Calculated properties

Formula, Space group, Theory, Remark, Formation energy [eV per atom], measured
hexagonal Mo5Si3, -, RPBE, doubtful: it includes the strain energy of another functional's geometry, -0.28, "Mo5Si3 (tetragonal, I4/mcm): formation enthalpy -310 kJ/mol (298 K)"
RbBiTe2, "P6_3/mmc, No. 194", r²SCAN+SOC, -, -0.66, -